r²SCAN predicts that TiMnIrSi [F-43m, #216] has a distance to the next valence band of 0.00 eV. r²SCAN gives Sr2CaUO6 [P21/c] a distance to the next valence band of 0.00 eV. r²SCAN+rVV10 predicts that Na<sub>2</sub>LiTaSe<sub>4</sub> [P-42m, #111] has a distance to the next valence band of 0.00 eV. r²SCAN+rVV10 predicts that C<sub>11</sub>H<sub>12</sub>Cl<sub>2</sub> [P-1, #2] has a distance to the next valence band of 0.03 eV. r²SCAN+rVV10 predicts that B1 lead(II) sulfide has a distance to the next valence band of 1.82 eV. r²SCAN predicts that YBiSiO5 [Pbca] has a distance to the next valence band of 0.00 eV. r²SCAN+rVV10 predicts that (H3O)2H2P2O6 [Pccn] has a distance to the next valence band of 0.00 eV. r²SCAN+rVV10 predicts that K2Tb2ZrS6 [C2/m] has a distance to the next valence band of 0.00 eV.